Relaxed structures from a DFT study of an O vacancy near the interface of SiO2 on relaxed Si0.25Ge0.75(001)

They can include metastable forms and reference structures, such as a clean host or a free molecule. Learned potentials proposed many of the starting structures, and made any amorphous part.

A periodic cell (Ge140H8O143Si132), relaxed in HSE06:
423
Lattice="11.2212 11.2212 0 -11.2212 11.2212 0 0.0683 0.5976 30.4881" pbc="T T T"
O -0.65 5.549 0.127
O -0.631 16.766 0.125
O -0.101 11.529 0.335
O -0.097 0.302 0.376
O 5.344 9.275 0.428
Ge 1.666 7.412 0.496
O -5.843 9.284 0.461
O -7.649 11.094 0.482
O 3.533 11.083 0.481
Ge -4.563 12.393 0.498
Ge 6.623 12.364 0.462
Ge 1.666 18.645 0.507
Si 4.789 4.827 0.726
Si -4.545 6.363 0.737
Si 4.786 16.026 0.728
Si -4.547 17.608 0.747
Si 0.965 1.465 0.815
Si -1.158 10.359 0.769
Si 10.064 10.366 0.838
Si 0.948 12.697 0.791
Si -1.593 4.481 0.902
Si -1.597 15.714 0.895
Si -5.344 8.356 1.72
Si 5.855 8.376 1.707
Si -8.473 11.587 1.839
Si 2.72 11.591 1.835
Ge 2.895 5.805 1.88
Ge 0.072 8.638 1.938
Ge 5.651 14.131 1.924
Ge -5.566 14.154 1.927
Ge 2.895 17.023 1.876
Ge -2.887 11.393 2.004
Ge 8.308 11.411 2.012
Ge 0.084 19.86 1.972
Ge -0.171 3.026 2.107
Ge -0.184 14.247 2.098
Ge -2.916 5.737 2.331
Ge -2.912 16.974 2.329
Ge 1.448 4.395 3.336
Ge -6.939 7.261 3.28
Ge 4.275 7.272 3.279
Ge -4.169 9.809 3.314
Ge 7.034 9.818 3.312
Ge -9.653 10.017 3.325
Ge 1.545 10.016 3.312
Ge -7.064 12.831 3.333
Ge 4.143 12.824 3.33
Ge 1.442 15.613 3.329
Ge -1.375 7.271 3.417
Ge -1.373 18.495 3.432
Ge -1.531 12.807 3.5
Ge 9.685 12.817 3.503
Ge -4.216 15.41 3.581
Ge 7.002 15.393 3.579
Ge 0.021 0.139 4.737
Si 2.891 8.622 4.746
Ge -5.635 11.305 4.676
Ge 5.574 11.306 4.68
Ge 0.02 11.358 4.742
Si 2.819 3.007 4.768
Ge 0.022 5.783 4.771
Ge 5.561 5.756 4.777
Si -8.317 8.616 4.752
Si -2.752 8.607 4.83
Si 8.459 8.614 4.828
Si 2.814 14.227 4.765
Ge 0.023 17 4.775
Ge 5.563 16.965 4.777
Si -2.793 2.935 4.989
Si -2.794 14.154 4.98
Ge 1.423 1.592 6.133
Ge -4.167 7.158 6.142
Ge 1.463 7.219 6.125
Ge 7.05 7.165 6.146
Si -6.993 9.973 6.146
Si 4.217 9.973 6.147
Ge 1.424 12.81 6.134
Ge 1.466 18.438 6.124
Si -1.368 4.379 6.195
Si 4.172 4.372 6.165
Si -1.371 9.979 6.166
Si 9.848 9.983 6.162
Ge -4.233 12.703 6.186
Ge 6.985 12.702 6.186
Si -1.369 15.594 6.193
Si 4.17 15.588 6.165
Ge -5.593 8.593 7.535
Ge 5.621 8.597 7.538
Ge -8.378 11.375 7.541
Ge 2.841 11.376 7.546
Ge -5.637 14.187 7.545
Ge 5.583 14.185 7.548
Ge 0.023 2.986 7.569
Ge -2.764 5.76 7.579
Ge 2.818 5.772 7.564
Ge 0.02 8.596 7.562
Ge -2.76 11.342 7.579
Ge 8.461 11.345 7.578
Ge 0.022 14.204 7.569
Ge -2.765 16.981 7.574
Ge 2.821 16.992 7.563
Ge 0.019 19.818 7.555
Ge 1.438 4.359 9.003
Ge -7.001 7.198 8.972
Ge -1.395 7.197 9.005
Ge 4.216 7.199 8.975
Ge -4.167 9.946 8.993
Ge -9.769 9.97 8.995
Ge 1.452 9.969 9
Ge 7.052 9.951 8.992
Ge -7.022 12.805 9.004
Ge -1.386 12.797 8.99
Ge 4.2 12.804 9.008
Ge 9.835 12.8 8.99
Ge 7.05 15.549 8.983
Ge -4.172 15.55 8.981
Ge 1.44 15.578 8.999
Ge -1.395 18.418 8.999
Ge -0.002 5.744 10.403
Si -2.79 8.586 10.4
Si 2.853 8.584 10.399
Ge -5.58 11.381 10.392
Ge 0.026 11.379 10.411
Ge 5.644 11.384 10.398
Si -8.379 14.216 10.404
Si -2.754 14.188 10.386
Si 2.843 14.218 10.403
Si 8.47 14.191 10.39
Ge -5.609 16.979 10.372
Ge -0.001 16.965 10.395
Ge 5.612 16.978 10.372
Si -2.79 19.809 10.393
Si 2.856 19.806 10.391
Ge 0.027 22.601 10.409
Si -6.977 9.964 11.743
Si -1.411 9.964 11.734
Si 4.245 9.965 11.746
Si -1.412 21.185 11.731
Si -1.395 4.331 11.777
Ge -4.194 7.179 11.773
Ge 1.451 7.155 11.767
Ge -9.759 12.831 11.8
Ge -4.138 12.814 11.789
Ge 1.46 12.834 11.797
Ge 7.085 12.821 11.794
Si -7.004 15.592 11.76
Si -1.396 15.554 11.765
Si 4.216 15.593 11.761
Ge -4.194 18.407 11.768
Ge 1.455 18.377 11.756
Ge -2.793 5.725 13.148
Ge -0.04 8.553 13.094
Ge -8.304 11.382 13.146
Ge 2.917 11.389 13.14
Ge -2.788 16.952 13.133
Ge -0.035 19.771 13.083
Ge 0.026 3.012 13.222
Ge 2.838 5.717 13.208
Ge -5.635 8.579 13.189
Ge 5.589 8.582 13.193
Ge -2.729 11.36 13.184
Ge 8.491 11.361 13.183
Ge 0.019 14.236 13.214
Ge -5.563 14.276 13.155
Ge 5.662 14.288 13.163
Ge 2.835 16.941 13.204
Ge 1.406 9.968 14.412
Ge 1.404 21.176 14.414
Ge -1.381 18.318 14.545
Ge -1.388 7.095 14.557
Ge 4.142 7.2 14.64
Ge -4.122 9.91 14.58
Ge 7.093 9.923 14.586
Ge -6.87 12.82 14.574
Ge -1.373 12.822 14.63
Ge 4.35 12.828 14.568
Ge 9.852 12.814 14.632
Ge 4.139 18.423 14.637
Ge 1.466 4.339 14.727
Ge 1.45 15.572 14.717
Ge -4.21 15.686 14.66
Ge 7.007 15.691 14.692
Si 2.669 8.618 15.922
Ge 0.109 11.36 15.941
Si -2.702 19.749 15.936
Si 2.66 19.822 15.928
Ge 0.106 22.563 15.945
Si -2.708 8.527 15.959
Ge -5.443 11.366 15.992
Ge 5.764 11.379 16.004
Si -8.311 14.087 16.043
Si 2.904 14.109 16.016
Si 8.441 14.235 15.982
Si -2.786 14.253 15.971
Ge 0.028 5.821 16.12
Ge 5.589 5.92 16.127
Ge 0.014 17.041 16.128
Ge 5.582 17.178 16.153
Ge -7.428 10.369 17.032
Ge 3.767 10.4 17.039
Si -0.892 9.528 17.097
Si -9.153 12.077 17.118
Si 2.058 12.127 17.117
Si -0.898 20.738 17.109
Si 0.836 7.844 17.241
Si -3.977 12.783 17.328
Si 0.828 19.05 17.263
Si 7.077 7.378 17.426
Si 7.23 12.786 17.351
Si -6.91 15.505 17.367
Si 4.281 15.532 17.351
Ge -1.28 4.187 17.461
Si -4.138 7.397 17.492
Ge -1.306 15.423 17.481
H -0.259 3.141 17.93
H -0.282 14.38 17.953
O -2.723 12.184 18.243
O 8.413 12.139 18.319
O -3.46 6.222 18.379
O -3.446 17.498 18.385
O 3.356 5.094 18.469
O 6.495 8.533 18.454
H -7.221 10.004 18.5
H 3.958 10.041 18.511
Si -5.651 13.867 18.546
Si 5.558 13.92 18.523
O 3.308 16.299 18.468
O -4.64 8.518 18.595
O -1.302 9.973 18.632
O -1.317 21.185 18.641
O -9.342 12.02 18.778
O 1.863 12.14 18.773
O 1.032 7.716 18.89
O 4.387 12.843 18.936
O 1.019 18.905 18.91
O -6.837 12.804 18.959
Si -2.299 5.463 19.203
Si -2.328 16.703 19.232
Si -2.153 11.146 19.347
Si 9.012 11.084 19.389
O 0.924 5.207 19.545
Si 2.416 4.634 19.703
O -1.25 6.583 19.744
Si -8.273 12.811 19.701
Si 2.975 12.84 19.72
O 0.949 16.43 19.698
O 2.319 3.055 19.785
Si 2.46 15.888 19.783
O -1.252 17.781 19.802
Si 0.351 6.674 19.923
Si 6.66 9.14 19.947
O -4.999 14.359 19.943
O 6.164 14.468 19.921
Si -4.479 9.244 20.038
O 7.72 10.351 20.039
O -3.478 10.501 20.01
O 2.408 14.312 19.974
Si 0.347 17.905 19.99
O -1.182 11.873 20.439
O -3.004 4.768 20.492
O 5.22 9.678 20.487
O -5.933 9.776 20.544
O 9.96 11.83 20.492
O -3.076 16.026 20.508
O 7.142 7.981 20.988
Si -4.506 15.449 21.005
Si 6.755 15.502 20.987
O 2.979 5.14 21.114
O 3.248 12.166 21.144
O 3.105 16.484 21.119
O -5.646 16.593 21.079
O 5.719 16.734 21.111
O -3.917 8.235 21.188
O -8.043 12.269 21.188
O 4.01 7.502 21.297
O 0.723 7.038 21.442
O -7.091 7.604 21.377
O 0.68 18.378 21.493
Si 4.217 5.957 21.709
Si 4.45 8.989 21.744
Si 4.343 17.275 21.742
Si -6.712 9.108 21.806
Si -0.614 11.492 21.917
Si 10.56 11.472 21.964
O -1.116 9.977 22.145
O 3.159 9.823 22.222
O -8.058 9.891 22.206
O -10.27 11.49 22.197
O 0.994 11.482 22.164
O -1.131 21.171 22.189
Si 2.597 11.345 22.355
Si -8.661 11.391 22.381
O -4.33 14.685 22.405
O 6.887 14.715 22.376
Si 6.949 7.969 22.598
Si -4.181 8.257 22.792
O 5.581 8.806 22.916
Si 0.478 6.799 23.012
O -5.614 9.011 23.022
O -1.287 12.484 22.995
O 9.883 12.444 23.056
Si 0.539 18.124 23.077
O -4.367 17.684 23.16
O 4.148 5.792 23.313
O -4.234 6.723 23.279
O 4.285 17.053 23.34
O -3.018 19.818 23.34
O -0.156 5.363 23.384
O -0.195 16.72 23.389
O -0.648 7.81 23.519
Si -1.419 9.197 23.516
Si -1.526 20.341 23.502
O -3.02 9.01 23.625
O -0.404 19.234 23.749
O 1.86 6.993 23.82
O -8.126 11.908 23.816
O 3.116 11.899 23.784
O 1.976 18.2 23.794
Si -4.609 14.247 23.928
Si 6.576 14.322 23.904
O -5.963 13.39 24.074
O 5.188 13.52 24.057
O -1.338 3.41 24.442
O -3.429 13.25 24.393
Si -1.82 13.164 24.357
Si 9.307 13.153 24.387
O 7.701 13.268 24.376
O -1.271 14.659 24.411
Si 3.146 6.285 24.485
Si 3.254 17.526 24.495
Si -1.078 16.223 24.649
Si -1.054 4.955 24.668
Si -4.001 5.99 24.704
O -0.802 10.008 24.744
O 6.572 15.72 24.741
Si -4.075 17.132 24.658
Si 4.089 12.643 24.85
O -4.672 15.627 24.796
O -2.473 17.024 24.81
O -1.594 21.253 24.794
O -2.409 5.812 24.857
Si -7.113 12.596 24.878
O 2.747 5.002 25.36
O 3.89 7.364 25.42
O 2.825 16.244 25.357
O 3.981 18.608 25.444
O 6.488 6.986 25.694
O -1.312 12.353 25.66
O 9.747 12.388 25.742
O -7.979 13.675 25.694
O 3.172 13.673 25.678
O -4.647 6.989 25.818
O 4.764 11.618 25.922
O -0.222 5.152 26.03
Si 10.184 10.864 26.017
O -6.479 11.554 25.958
O -0.261 16.443 26.015
Si -0.698 10.906 26.066
O 0.578 21.971 26.12
Si 3.216 3.883 26.413
Si 5.144 7.6 26.411
Si 3.219 15.1 26.411
Si -6.017 7.585 26.485
O 5.11 9.174 26.809
O -6.007 9.148 26.917
O 2.746 10.497 27.091
Si 4.375 10.594 27.134
O 4.657 15.387 27.085
O -6.578 15.46 27.069
O -1.584 10.17 27.239
Si -6.735 10.57 27.232
O 9.549 10.244 27.368
O -8.342 10.409 27.37
Si 1.254 11.072 27.371
Si -9.823 11.005 27.497
O 2.194 3.815 27.634
Si -0.484 5.065 27.61
O 2.177 15.082 27.618
Si -0.502 16.347 27.598
O 4.988 6.751 27.78
O -9.906 12.58 27.794
O 1.271 12.636 27.766
O 4.973 17.911 27.813
O -1.988 5.566 27.962
O -2.003 16.847 27.958
O -0.296 14.822 28.139
O -0.277 3.54 28.155
Si -5.995 16.427 28.215
Si 5.231 16.364 28.23
O 0.587 6.071 28.302
O -4.433 16.022 28.331
O 6.797 15.976 28.342
O 0.58 17.343 28.286
Si 1.175 2.841 28.389
Si 1.15 14.113 28.373
Si -0.917 9.713 28.645
O 0.641 10.208 28.62
O 4.822 11.116 28.625
O -6.222 11.166 28.667
Si -0.943 20.959 28.715
O 0.613 21.44 28.674
O -0.878 8.128 28.89
O -0.9 19.369 28.92
Si -3.153 5.423 29.07
Si -3.164 16.685 29.067
Si 0.18 7.06 29.521
Si 0.177 18.305 29.528
O -3.694 6.818 29.743
H -3.819 13.547 29.737
H 7.381 13.532 29.713
O -6.707 16.229 29.651
O 4.518 16.162 29.664
O -3.704 18.075 29.75
O 1.559 2.801 29.948
O -1.73 10.402 29.856
O 9.475 10.393 29.944
O 1.536 14.053 29.932
O -2.569 15.72 30.244
O -2.561 4.468 30.257
Si -6.136 11.326 30.301
Si 5.015 11.301 30.252
H 2.736 9.022 30.433
H 2.737 20.261 30.454
